Simulation summary

Calculations on the (100) ordered HfGe$_{0.5}$Si$_{1.5}$ surface in C2 (4.4 Å thick layer) with PBEsol yield a surface energy of 1.68 J/m². Calculations on $\mathrm{Va_{Cd}}$[0] in CdAlInTe$_4$ in I$\bar{4}$ (35 atoms per supercell) with PBEsol yield a calculated widest gap near the Fermi level of 1.183 eV and a calculated gap between filled and empty levels of 0.000 eV.